Simulation summary

Within binary-encounter-Bethe (BEB) theory on Hartree-Fock orbitals with an ωB97M-V threshold, gaseous AlCl2(NHtBu) (name: (tert-butylamido)dichloroaluminium) (remark: this method missed its lab check) is found to have a maximum total electron-impact ionization cross section of 20.9 Å². Within binary-encounter-Bethe (BEB) theory on G0W0 levels//ωB97X-D3(BJ), gaseous As(SMe)3 (name: tris(methanethiolato)arsine) (remark: this method missed its lab check) is found to have a maximum total electron-impact ionization cross section of 26.4 Å². gaseous TiCl2(NEt2) (name: dichloro(diethylamido)titanium) was studied in binary-encounter-Bethe (BEB) theory on G0W0 levels//ωB97X-D3(BJ) (remark: not checked against measurements), where its maximum total electron-impact ionization cross section equals 24.5 Å² and its position of the maximum in the electron ionisation cross-section equals 73 eV. Within binary-encounter-Bethe (BEB) theory on Hartree-Fock orbitals with an ωB97M-V threshold, gaseous SiCl2(OH2) (name: aquadichlorosilicon) (remark: this method missed its lab check) is found to have a maximum total electron-impact ionization cross section of 11.6 Å².